GGA-PBE predicts that delta-HfN has a DOS within ~0.4 eV of EF of 0.290 states/eV per atom. PET-OMat-S (machine-learned potential) gives a V_{Te}^{×} center in STe2Zr3 [No. 155] (pure-element reservoirs, 24-atom supercell) a defect formation energy of 3.5 eV. PET-OMat-S (machine-learned potential) predicts that the GdFeO3-type BaS3Zr(100) surface (3.5 Å slab) has a surface formation energy of 0.8 J/m². When MnAl2O4 (Fd-3m) is measured, the ordered moment is 3.58 μB (spinel, for Mn, 4.2 K, tetrahedral site, inversion 0.042, not corrected for inversion, neutron diffraction). r²SCAN gives MnAl2O4 spinel [Fd-3m] a maximum local spin moment of 4.440 μB.